DFT results

compound & space group & case & method & result \\
\hline
Ca$_{3}$PBi & #187 & - & HSE06@PBE & calculated electronic band gap 0.63 eV \\
Pt$_{7}$Si$_{4}$ & #44 & pressurized to 8 GPa & DFT (PBEsol) & density of states within about 0.4 eV of the Fermi energy 0.311 states/eV per atom \\
LiAgCu & #74 & - & SevenNet-0 (machine-learned potential) & V/N 16.9 Å³/atom \\
La$_{2}$TiCoO$_{6}$ & #225 & pressurized to 8 GPa & DFT (PBEsol) & net magnetization 0.10 μB/atom \\